At the PBE level, monoclinic HfGeSiO6 (P2, no. 3) shows an electron band mass of 0.66 m_e. At the WC level, cassiterite (tin dioxide) (remark: doubtful: the gap is so narrow that the bands may be inverted) shows an electron band mass of 0.13 m_e. Experiment gives SnO2 (P42/mnm) an electron mass of 0.24 m_e (rutile). At the PBE level, orthorhombic TiZrBa2O6 (Pmm2, no. 25) shows an electron band mass of 0.73 m_e. At the PBEsol level, monoclinic Na3BN2 (P2_1/c, no. 14) (biaxially strained by -1.6% in the (100) plane) shows an electron band mass of 0.45 m_e. According to PBE+D3(BJ), monoclinic Sc2Sb2S3Te3 (Cm, no. 8) has an electron band mass of 2.06 m_e. At the LDA level, monoclinic Cd3S2Se (Cm, no. 8) (biaxially strained by -0.75% in the (100) plane) shows an electron band mass of 0.08 m_e. According to PBE, 21R-silicon carbide (biaxially strained by +1.6% in the (0001) plane) has an electron band mass of 0.43 m_e. Measurements on unstrained SiC (α, P63mc) find an electron mass of 0.6 m_e (averaged effective mass). According to PW91, trigonal InScYN3 (P3m1, no. 156) has an electron band mass of 0.48 m_e. According to SCAN, orthorhombic hafnium germanate (Cmmm, no. 65) has an electron band mass of 0.36 m_e. According to LAK, 1T-hafnium disulfide (+1.12% [1-100]/[0001] shear strain) (remark: doubtful) has an electron band mass of 0.61 m_e. At the PBEsol level, orthorhombic GaYN2 (Pmc2_1, no. 26) (lattice parameters set to InGaN2 values) shows an electron band mass of 0.28 m_e. According to GLLB-SC, cubic perovskite barium titanate (+2.25% [001]/[110] shear strain) has an electron band mass of 0.78 m_e. Experimentally, unstrained BaTiO3 (phase not stated) has an electron mass of 10 m_e (smallest effective mass, slightly oxygen-deficient). At the PBE level, rhombohedral Zn4CdS4Se (R3m, no. 160) (remark: doubtful: the differences between the cells may be largely numerical noise or rounding) shows an electron band mass of 0.13 m_e. According to r2SCAN, rhombohedral Zn4SnS5 (R3m, no. 160) has an electron band mass of 0.58 m_e. According to PBE+D3(BJ), monoclinic GeSiO4 (C2, no. 5) (-1.5% [001] uniaxial strain) has an electron band mass of 0.65 m_e. According to PBEsol, orthorhombic InYBa2Se5 (Cmc2_1, no. 36) has an electron band mass of 0.20 m_e. At the PBEsol level, a sheet of BiSb5Se9 shows an electron band mass of 0.11 m_e. At the PBEsol level, orthorhombic In3P2As (Imm2, no. 44) (remark: doubtful: the gap is so narrow that the bands may be inverted) shows an electron band mass of 0.02 m_e. According to r2SCAN, K2TaNbO6 (R3m) (-2.25% biaxial strain in the (0001) plane, other dimensions held) (remark: doubtful: the cell may not be fully relaxed) has an electron band mass of 0.39 m_e. According to GLLB-SC, trigonal ZnCd3Se4 (P3m1, no. 156) has an electron band mass of 0.10 m_e. According to PBE, rhombohedral Hf3La4O12 (R-3, no. 148) has an electron band mass of 1.98 m_e. At the LDA level, hexagonal WMoS2Se2 (P-6m2, no. 187) shows an electron band mass of 0.48 m_e. According to PBE, Mg2TiGeO6 (R3) (-2% biaxial strain in the (0001) plane) (remark: doubtful: the differences between the cells may be largely numerical noise or rounding) has an electron band mass of 1.52 m_e. According to PBE, ScPb2SbO6 (P4/mmm) has an electron band mass of 0.32 m_e.